Calculated properties

FeNi2 [I4/mmm]; EAM (force field); arithmetic mean of the Voigt and Reuss shear moduli: 64.84 GPa; Hill-averaged Young's modulus: 170.5 GPa; elastic constant C11: 273.8 GPa; elastic constant C12: 51.75 GPa; elastic constant C13: 136.8 GPa; elastic constant C33: 181.2 GPa
Cd3ZnSe2S2 [Pmm2]; Stillinger-Weber (force field); arithmetic mean of the Voigt and Reuss shear moduli: 36.06 GPa; Hill-averaged Young's modulus: 90.82 GPa; energy relative to the composition-weighted average of Cd3ZnSe4 and Cd3ZnS4 in their Pmm2 forms: 5.844 meV atom⁻¹